We ran rVV10 on Pb3 S4 Sn1 in Amm2, No. 38 and found that its lowest zone-center optical phonon frequency (negative if imaginary) is -39.18 cm-1.
We ran r2SCAN on Br5 Cl1 Cs2 Li4 in I-42m, No. 121 (+1.2% shear strain between [100] and [001]) and found that its lowest zone-center optical phonon frequency (negative if imaginary) is 47.16 cm-1, its relative permittivity εr (electronic contribution, averaged over directions) is 2.738 and its polarization-averaged long-wavelength refractive index is 1.655.
When Hf2N2Se in P-3m1 is calculated with PBEsol, the lowest zone-center optical phonon frequency (negative if imaginary) is 117.2 cm-1, the relative permittivity εr (electronic contribution, averaged over directions) is 9.833, the polarization-averaged long-wavelength refractive index is 3.136 and the Δn (ne − no) is 0.101.
When ZrNb2Al2 in P4/mbm is calculated with MACE-MPA-0 (machine-learned potential), the lowest zone-center optical phonon frequency (negative if imaginary) is 79.47 cm-1.
We ran LDA on Mo1 S2 Se2 Sn1 in P-6m2, No. 187 (remark: doubtful: it relaxed to a cell whose proportions differ from the given one's by over 8%) and found that its lowest zone-center optical phonon frequency (negative if imaginary) is 14.69 cm-1.
When Ga2 N4 Si1 Zn1 in I-42m, No. 121 (on the lattice of ZnGa2GeN4) is calculated with r2SCAN, the lowest zone-center optical phonon frequency (negative if imaginary) is 180.9 cm-1, the relative permittivity εr (electronic contribution, averaged over directions) is 5.294, the polarization-averaged long-wavelength refractive index is 2.301 and the Δn (ne − no) is -0.006.
When SnB2TiS6 in R-3 (+0.5% biaxial strain in the (0001) plane) is calculated with HSE06, the lowest zone-center optical phonon frequency (negative if imaginary) is 13.77 cm-1.
When Cu2 S2 Sn1 Te2 Zn1 in Fmm2, No. 42 is calculated with PET-OMat-S (machine-learned potential), the lowest zone-center optical phonon frequency (negative if imaginary) is 55.29 cm-1.
We ran PET-OMAD-S (machine-learned potential) on Br5 Cd2 Cl1 Sr1 in Cm, No. 8 and found that its lowest zone-center optical phonon frequency (negative if imaginary) is 25.42 cm-1.
We ran PET-MAD-S 1.6 (machine-learned potential) on ordered Ge0.75Si0.25 in Pmma, No. 51 (+3% biaxial strain in the (010) plane, other dimensions held) and found that its lowest zone-center optical phonon frequency (negative if imaginary) is 70.36 cm-1.
When Ag1 Cu4 Ti1 in F-43m, No. 216 (+4.5% shear strain between [001] and [110]) is calculated with r2SCAN, the lowest zone-center optical phonon frequency (negative if imaginary) is 93.26 cm-1.
When Mo1 Pd3 in R-3m, No. 166 (+6.75% shear strain between [1-100] and [11-20]) is calculated with PBEsol, the lowest zone-center optical phonon frequency (negative if imaginary) is 69.64 cm-1.